{"compound": "cubic Ir₇Cd", "space_group": "Fm3̄m, no. 225", "system": "in the unit cell of Ir₇Ga", "method": "rMS-RPBEl", "remark": "doubtful", "DOS within ~0.2 eV of E_F [states/eV per atom]": 0.750}
{"compound": "rhombohedral CuPtAl₁₂", "space_group": "R3̄, no. 148", "method": "MACE-MPA-0 (machine-learned potential)", "elastic stiffness constant C44 [GPa]": 26.31, "ν (Hill average)": 0.401, "longitudinal sound velocity v_l (polycrystalline) [km s⁻¹]": 5.266, "shear sound speed (polycrystalline) [km s⁻¹]": 2.143, "Debye temperature from elastic wave velocities [K]": 288.1}
{"compound": "trigonal Ba₃SrRh₂O₈", "space_group": "P3̄m1, no. 164", "method": "MS-PBEl", "magnetic moment per atom [μB per atom]": 0.14}
{"compound": "orthorhombic LaMn₂SiN", "space_group": "Cmcm, no. 63", "method": "r2SCAN", "enthalpy of formation [eV/atom]": -0.92}